Computed values

- O-covered (10.4 atoms/nm²), Ni/Si-terminated NiSi(111) surface with one Cl adatom added, 1.16 nm² surface supercell: optB88-vdW//rev-vdW-DF2 (remark: the same calculation in rev-vdW-DF2 missed its lab check on clean surfaces; the surface itself rearranges; the layer rearranges into a lower form than its reference; an adsorbed state may be short-lived; the layer has a lower arrangement that the search missed; the search may have missed a lower arrangement of the layer; may include a further rebuilding of the surface) adsorption energy, with more negative values meaning stronger binding -3.52 eV, coverage-induced change in adsorption energy from the clean surface (positive if weaker) 0.30 eV
- V_O near the a-ZrO2/a-SiO2 interface, distance to interface 1 = 3.1 Å, in a-SiO2, Si coordination number 2: r2SCAN (remark: one site in one model; shallow levels aren't counted) lowest-formation-energy charge state with the Fermi level at the valence band edge of amorphous ZrO2 2 e, charge state of lowest formation energy at the conduction band minimum of amorphous ZrO2 0.00 e
- bare α-Al2O3(0001), B atom (bonded to 3 F, and to O of the surface) of intact adsorbed BF3, coverage 0.73 per nm²: r2SCAN ΔSCF on r2SCAN+rVV10 geometries (remark: not checked against measurements; partly dissociated, with a bond stretched by over 18%) ΔBE(B 1s) vs. gas-phase BF3 (reference B bonded to 3 F) -3.23 eV, B 1s BE shift, initial-state part (reference: B bonded to 3 F in gas-phase BF3) -1.07 eV, electronic relaxation part of the boron 1s XPS shift, referenced to B attached to 3 F in BF3 vapour -2.16 eV
- Hf0.5Zr0.5O2 in the tetragonal P42/nmc structure with Ca replacing 3.12% of the cations, charge-balanced by vacancies on 1.56% of the O sites, in-plane lattice fixed to the polar phase's (111) plane at -2% biaxial strain, most stable orientation of this phase, one Zr16Hf15CaO63 special quasirandom structure: r2SCAN+rVV10 (remark: not checked against measurements; the tetragonal cell is distorted, and is tetragonal only on average) direction-averaged optical permittivity 4.86
- freestanding ZrO2 membrane with (-101) faces and 8 cation layers, derived from the monoclinic P21/c polymorph, after adsorption of 1 NH3 per 35 Å² on each of the two surfaces: one-shot HSE06 on r2SCAN+rVV10 orbitals and geometries (remark: this method missed its lab check; sensitive to the arrangement of H; the k-mesh can miss a band edge) depth of the bulk valence band maximum below the average of the two surface vacuum levels 6.36 eV
- Ti5Si3 [P6_3/mcm], Zn on the Si site, chemical potentials bounded by the elemental phases or spontaneous vacancy formation, competing compounds not considered: RPBE on r2SCAN geometries (remark: not checked against measurements) solution energy of Zn under Ti-rich conditions, relative to bulk Zn -0.20 eV, solution energy of Zn under Si-rich conditions, relative to bulk Zn 1.80 eV
- Mo(110) surface with a 1/2 ML (2×1) oxygen overlayer in threefold sites, Cl atom (in Cl4Ta; bonded to Ta; one of 2 alike) of reacted TaCl5 (split into Cl4Ta (on Mo and O) and Cl (on Mo)), coverage = 0.89/nm2: PBEsol ΔSCF on r2SCAN+rVV10 geometries (remark: not checked against measurements; other products may be lower) Cl 2p3/2 binding energy shift relative to the average over inequivalent Cl atoms bonded to Ta in gas-phase TaCl5, with the adsorbate-free surface's work function added -2.32 eV
- amorphous In-Ga mixed oxide with a molar In-to-Ga ratio of 1:1, O atom (bonded to 1 In and 2 Ga; to 3 Ga without the defect; 1.52 Å from the defect) at an O vacancy (charge +2; the missing O was bonded to 1 In and 2 Ga; nearest metals Ga at 1.7 Å, Ga at 1.8 Å, In at 2.1 Å, Ga at 3.0 Å and Ga at 3.2 Å): r2SCAN (remark: such values missed their lab check; a learned potential made the glass) electric quadrupole coupling constant C_Q of the O-17 nucleus 4.05 MHz, quadrupolar asymmetry 0.39
- low-density a-InGaZnO4 (ρ = 5.24 g/cm³), Zn atom (bonded to 4 O; 2.73 Å from the defect) at interstitial H (charge +1; as a hydroxyl; nearest metals In at 2.6 Å, Zn at 2.7 Å, Zn at 2.7 Å, Zn at 2.7 Å and Ga at 3.3 Å): r2SCAN (remark: not checked against measurements; a learned potential made the glass; without the cell's charged background, about 0.2 eV higher per unit of positive charge; with the core hole its sign may differ) initial-state chemical shift of the Zn 1s binding energy from its mean in the defect-free film 0.15 eV, ΔE_B(Zn 1s, initial state) with respect to the same site in the defect-free cell 0.28 eV
- polar orthorhombic (Pca21) HfO2 with Mg on 3.12% of the cation sites and compensating vacancies on 1.56% of the O sites, (001) film at -2% biaxial strain, one quasi-random Hf31MgO63 cell, single domain, axis 1 the long one and 3 along the polarization as counted from fluorite: LDA (remark: not checked against measurements) effective piezoelectric coefficient d33,f of a clamped film along the film normal -1.73 pm/V
- CF3I(ads) on clean Cu(111), molecular adsorption, coverage 1.14 nm⁻²: vdW-DF2 (remark: the same calculation in r2SCAN+rVV10 missed its lab check) E_ad (negative values indicate attraction to the surface) -0.35 eV
- hydrogen substituted on the oxygen site at the 180° domain wall on (010) in ferroelectric Pca2_1 Hf0.5Zr0.5O2, opposite sign of tetragonal distortion in the two domains, no polar-layer offset, local Pbca structure, cations layered along [001], defect of charge +1 at fractional coordinates (0.25, 0.25, 0.25) of the paraelectric parent, 4-coordinated oxygen site, wall area 53 Å² per defect, oxygen crosses the cation plane as the wall moves: r2SCAN+rVV10 (remark: not checked against measurements; uncorrected for its images' field, which can attract the wall) barrier to the wall stepping through the defect in the more favorable direction 0.908 eV, energy barrier for the domain wall to step through the defect in the harder direction 0.923 eV, overall migration barrier of the domain wall past the defect in the easier direction 0.945 eV, overall barrier to wall passage through the defect, higher-barrier direction 0.949 eV